Crystal & System & Functional & Remark & Minimum Cu–Cu bond length [Å] & Largest bonded Cu–Cu distance [Å] & d(Cu–N_ads) [Å] \\
\hline
bare (100)-oriented copper surface & surface Cu atom (bonded to 8 Cu, and to N of the adsorbate; 0.2 Å above the adsorbate-free surface's top heavy atom; one of 3 alike) beside reacted Sn(NMe2)4 (split into C6H18N3Sn (on Cu) and C2H6N (on Cu)), coverage 0.99 × 10¹⁴ cm⁻² & r2SCAN+rVV10 & other products may be lower & 2.52 & 2.64 & 2.04 \\